NaCuC2 in P4/mmm, tetragonal, absolute temperature 300 K by r²SCAN => median lifetime of the phonons responsible for heat conduction along the easiest heat-flow direction 1.8 ps
CsAuPuSe3 in Cmcm by r²SCAN+rVV10 shifted to the HSE06 gap => direct optical absorption coefficient α at λ = 589 nm 15 per μm
Fe3Rh in P4/mmm, tetragonal by r²SCAN + SOC => orbital magnetic moment of rhodium with spins along c 0.060 Bohr magnetons, mL(Rh) with spins along the a direction 0.056 Bohr magnetons
4H-SiC by r²SCAN (remark: signs depend on the cell's orientation) => r33 Pockels coefficient -0.09 pm/V